Calculated properties

Crystal  Symmetry  Case  Method  Remark  Result
a-Ga2O3  -  O atom (neighbours Ga at 1.86 Å (which has 4 O), Ga at 1.89 Å (4 O), Ga at 1.93 Å (4 O); 1.45 Å from the defect) at an O vacancy (charge +1; the missing O was bonded to 3 Ga; nearest metals Ga at 1.7 Å, Ga at 1.8 Å, Ga at 2.1 Å, Ga at 3.1 Å and Ga at 3.1 Å)  HSE06 on r2SCAN geometries  a learned potential made the glass; this form is never the stable one in HSE06  N_s↑ − N_s↓ in the atom's PAW sphere 0.017 electrons; l = 1 projected spin population in the atom's PAW augmentation sphere 0.060 electrons
perovskite-type SrZrO3  -  (111) film at +2% biaxial strain, space group P21/c, pseudocubic axes a ≤ b ≤ c  PBEsol on r2SCAN+rVV10 geometries  this method missed its lab check  optical dielectric constant along the a axis 4.68; ion-clamped dielectric constant along b 4.68; high-frequency dielectric constant along c 4.66
reaction Ir(Me-amd)(CO)2* → Ir(CO)2* + Me-amd* on Si-terminated IrSi(011) (axes b < a < c)  -  Me-amd: N,N'-dimethylacetamidinate  harmonic transition-state theory on optB88-vdW//rev-vdW-DF2  the same calculation in rev-vdW-DF2 missed its lab check on barriers  log10 of the rate constant of the forward reaction in s⁻¹ at 200 °C 10.3; log10 of the rate constant of the forward reaction in s⁻¹ at 300 °C 10.7; log10 of the rate constant of the forward reaction in s⁻¹ at 400 °C 11.0; base-10 logarithm of the per-site reverse rate constant in s⁻¹ at 300 °C and unit coverages 1.5; log10 of the reactive sticking coefficient at 300 °C 0.0
Ti_Hf defect in a free-standing 1T-HfSe2 monolayer  -  -  HSE06  such sites, shapes and spins missed their lab check  total magnetic moment (spin only) in charge state -1 1 μB; d_NN(Ti–Se), q = -1 2.62 Å; Q_B(Ti) at q = -1 1.66 e
TiAl3  I4/mmm  dissolved Na, rich limits set by the pure elements or spontaneous vacancies, ignoring other compounds  optB86b-vdW on r2SCAN geometries  the same calculation in r2SCAN missed its lab check; this route is in doubt  activation energy for Al-vacancy-mediated diffusion at equilibrium under Ti-rich conditions, referenced to the most stable site 2.75 eV; Al-rich equilibrium activation enthalpy of diffusion via V_Al, with its most stable site as the zero of energy 4.65 eV
(0001) facet of LaF3  -  reaction La* + 3 F* + 2 HNMe2(g) → La vacancy + LaF(NMe2)2(g) + 2 HF(g) at a top La atom (originally bonded to 9 F), 1.33 nm² cell  RPBE//r2SCAN+rVV10  r2SCAN+rVV10 missed its lab check on which materials etch  net reaction energy per atom removed 6.17 eV
gas-phase dissociative ionization e⁻ + ZrF4(NCMe) → ZrF3(NCMe)⁺ + F + 2 e⁻  -  NCMe: acetonitrile  ωB97M-V//ωB97X-D3(BJ)  not checked against measurements  thermochemical threshold at 0 K 12.27 eV
N on O's site in amorphous In-Ga-Zn oxide (In:Ga:Zn = 10:1:1)  -  mean over sites, Fermi level at the conduction band minimum, against ½N2 and ½O2  DD-PBE0  a learned potential made the glass; not checked against measurements, and a related check on crystals missed  defect formation energy E^f[X^q] for q = +1 5.37 eV; defect formation energy E^f[X^q] for q = -1 4.01 eV